Computed values

the aqueous cleavage of the Si-B bond of SiH2(OH)-BH3⁻ (a cluster model of boron-doped silicon) by acid hydrolysis with H3O⁺ (extra explicit H2O: 3, etchant: 1 mol/L, pathway: direct, no adduct) was studied in PBE0-D3(BJ)/SMD//B3LYP-D4 (remark: this method missed its lab check; the change with temperature is unreliable; probably too high, as the hydronium must stay beside the bond), where its log10(k_Eyring/s⁻¹) per bond at 80 °C with 1 mol/L etchant equals 2.1 and its log10(k_Eyring/s⁻¹) per bond at 160 °C with 1 mol/L etchant equals 2.5.
Within ωB97M-V/C-PCM//B3LYP-D4, cleavage of the Si–C bond in Si(OH)2F-CH3, a molecular model of low-k organosilicate glass, by the NH2O⁻ ion in water (3 additional explicit water molecules, 1 M etchant, associative mechanism) (remark: this method missed its lab check; the change with temperature is unreliable; B3LYP-D4 and ωB97M-V disagree, so the saddle may be misplaced) is found to have a log10(k_Eyring/s⁻¹) per bond at 80 °C with 1 mol/L etchant of -9.7.
the aqueous cleavage of the Si-Si bond of SiF-Si across the dimer of a nine-atom cage cut from Si(100) and capped with H (a cluster model of silicon) by F⁻ (3 further explicit waters, etchant at 1 mol/L, associative path) was studied in ωB97M-V/C-PCM//B3LYP-D4 (remark: this method missed its lab check; the change with temperature is unreliable), where its log10(k_Eyring/s⁻¹) per bond at 80 °C with 1 mol/L etchant equals 6.5.
the reaction of H3PO4 with the tin silicate model compound SnF3-OSi(OH)3 to break the Sn–O bond under aqueous conditions (3 additional explicit waters, etchant concentration 1 mol/L, via initial coordination of the entering group to the metal) was studied in ωB97M-V/C-PCM//B3LYP-D4 (remark: this method missed its lab check; the change with temperature is unreliable; the metal has fewer neighbors than in many solids, so may react far more easily than its film; the metal may hold too few waters; ωB97M-V's barriers on metals are below measured ones; forms with a further bridge, which can be much lower, were left out), where its log10(k_Eyring/s⁻¹) per bond at 80 °C with 1 mol/L etchant equals 4.0 and its log10(k_Eyring/s⁻¹) per bond at 160 °C with 1 mol/L etchant equals 5.5.
Within PBE0-D3(BJ)/SMD//B3LYP-D4, the aqueous acid etch step on an oxidized Hf nitride surface (cluster Hf(OH)3-NH2, Hf-N bond hydrolyzed with H3O⁺) (3 additional explicit water molecules, 1 M etchant, hydrolysis) (remark: this method missed its lab check; the change with temperature is unreliable; the metal has fewer neighbors than in many solids, so may react far more easily than its film; the metal may hold too few waters; ωB97M-V's barriers on metals are below measured ones) is found to have a log10(k_Eyring/s⁻¹) per bond at 80 °C with 1 mol/L etchant of 5.4 and a log10(k_Eyring/s⁻¹) per bond at 160 °C with 1 mol/L etchant of 6.8.
Within PBE0-D3(BJ)/SMD//B3LYP-D4, H3O⁺-mediated hydrolysis of the Si–O bond of Si(OH)3-OH in water (no extra explicit H2O, [etchant] = 1 M, associative mechanism) (remark: this method missed its lab check; the change with temperature is unreliable; with so few waters the barrier may be far off) is found to have a log10(k_Eyring/s⁻¹) per bond at 80 °C with 1 mol/L etchant of 5.2 and a log10(k_Eyring/s⁻¹) per bond at 160 °C with 1 mol/L etchant of 5.9.
F⁻ attack on a SiF3-OSiH3 cluster representing SiO2 with Si–O bond rupture in aqueous medium (+1 explicit H2O, [etchant] = 1 M, associative route) was studied in DLPNO-CCSD(T)/CBS//B3LYP-D4 plus ωB97M-V/SMD solvation (remark: this method missed its lab check; the change with temperature is unreliable; with so few waters the barrier may be far off), where its log10(k_Eyring/s⁻¹) per bond at 80 °C with 1 mol/L etchant equals 0.1.
the wet-chemical oxidation of the Ge-Ge bond in a GeH2(GeH3)-GeH3 cluster representing germanium by aqueous PAA (peracetic acid) (oxidation in a single elementary step, 1 molar etchant, 3 more waters included explicitly) was studied in ωB97M-V/SMD//B3LYP-D4 (remark: this method missed its lab check; the change with temperature is unreliable; probably too high, as this functional overestimates saddles with a long O-O bond; ωB97M-V's barriers for Ge and SiGe are far above those from measured etch rates), where its log10(k_Eyring/s⁻¹) per bond at 80 °C with 1 mol/L etchant equals -10.1.
Si–O bond cleavage in Si(OH)2F-OSiH3 (a cluster model of SiO2) by HF2⁻ in aqueous solution (no extra explicit H2O, [etchant] = 1 M, associative mechanism) was studied in r²SCAN-D4/SMD//B3LYP-D4 (remark: this method missed its lab check; the change with temperature is unreliable; with so few waters the barrier may be far off), where its log10(k_Eyring/s⁻¹) per bond at 80 °C with 1 mol/L etchant equals 7.6.
Si–O bond cleavage in SiF3-OSi(OH)3 (a cluster model of SiO2) by HF2⁻ in aqueous solution (2 additional explicit water molecules, 1 M etchant, associative mechanism) was studied in r²SCAN-D4/SMD//B3LYP-D4 (remark: this method missed its lab check; the change with temperature is unreliable), where its log10(k_Eyring/s⁻¹) per bond at 80 °C with 1 mol/L etchant equals 8.8.
Within PBE0-D3(BJ)/SMD//B3LYP-D4, the Si-O hydrolysis step in acidic wet etching of low-k OSG (modeled by the Si(CH3)(OH)2-OSiH3 cluster) with aqueous H3O⁺ (+1 explicit H2O, [etchant] = 1 M, associative route) (remark: this method missed its lab check; the change with temperature is unreliable; with so few waters the barrier may be far off) is found to have a log10(k_Eyring/s⁻¹) per bond at 80 °C with 1 mol/L etchant of -0.6 and a log10(k_Eyring/s⁻¹) per bond at 160 °C with 1 mol/L etchant of 0.6.
Within ωB97M-V/C-PCM//B3LYP-D4, Ti–O bond cleavage in Ti(OH)3-OTi(OH)3 (a cluster model of TiO2) by HF2⁻ in aqueous solution (3 additional explicit waters, etchant concentration 1 mol/L, via initial coordination of the entering group to the metal) (remark: this method missed its lab check; the change with temperature is unreliable; the metal has fewer neighbors than in many solids, so may react far more easily than its film; the metal may hold too few waters; ωB97M-V's barriers on metals are below measured ones; forms with a further bridge, which can be much lower, were left out) is found to have a log10(k_Eyring/s⁻¹) per bond at 80 °C with 1 mol/L etchant of 8.6.
Within r²SCAN-D4/SMD//B3LYP-D4, Si-O bond breaking by HF in the water-solvated Si(CH3)(OH)2-OSiH3 cluster model of a low-permittivity organosilicate (6 additional explicit water molecules, 1 M etchant, associative mechanism) (remark: this method missed its lab check; the change with temperature is unreliable) is found to have a log10(k_Eyring/s⁻¹) per bond at 80 °C with 1 mol/L etchant of 3.1.
Within ωB97M-V/C-PCM//B3LYP-D4, solution-phase (water) cleavage of Ge-H in cluster Ge(SiH3)3-H representing SiGe, by H2O aided by H3PO4 (extra explicit H2O: 3, etchant: 1 mol/L, pathway: direct, no adduct) (remark: this method missed its lab check; the change with temperature is unreliable; ωB97M-V's barriers for Ge and SiGe are far above those from measured etch rates) is found to have a log10(k_Eyring/s⁻¹) per bond at 80 °C with 1 mol/L etchant of -11.3 and a log10(k_Eyring/s⁻¹) per bond at 160 °C with 1 mol/L etchant of -8.5.
Within DLPNO-CCSD(T)/CBS//B3LYP-D4 plus ωB97M-V/SMD solvation, the B-O hydrolysis step in the dissolution of borosilicate glass by liquid water (cluster model B(OH)2-OSi(OH)3) (associative pathway in pure water, 2 extra explicit H2O) (remark: this method missed its lab check; the change with temperature is unreliable) is found to have a log10 of the per-bond transition state theory rate in s⁻¹ at 80 °C in pure H2O of -1.1 and a log10 of the per-bond transition state theory rate in s⁻¹ at 160 °C in pure H2O of -0.4.
Within ωB97M-V/C-PCM//B3LYP-D4, the aqueous cleavage of the Si-N bond of SiF3-NHSi(OH)3 (a cluster model of silicon nitride) by H3PO4 (3 further explicit waters, etchant at 1 mol/L, associative path) (remark: this method missed its lab check; the change with temperature is unreliable; another path, with a much lower barrier, may be taken instead; ωB97M-V's Si-N barriers are far below those from measured etch rates) is found to have a log10(k_Eyring/s⁻¹) per bond at 80 °C with 1 mol/L etchant of 4.9 and a log10(k_Eyring/s⁻¹) per bond at 160 °C with 1 mol/L etchant of 4.2.